a-Al2O3, reaction Al-O + H2O → Al-OH + H-O of one molecule with one Al-O bond, for one 1.79 Å Al–O linkage taken as typical, its attacked Al starting with 4 bonds to O and its outgoing O with 3 to Al at 125° and 134° to the linkage, once the molecule has reacted; r2SCAN+rVV10 (remark: a learned potential made the glass; other bonds change too; the attacked bond doesn't fully break); Al(attacked)–O(leaving) distance 1.94 angstrom; d(Al–O) between the attacked atom and the O from the molecule 1.91 angstrom; distance d(O–H) between the molecule's O and the H being transferred 3.53 angstrom; distance of the transferred hydrogen atom from the leaving oxygen atom 1.01 angstrom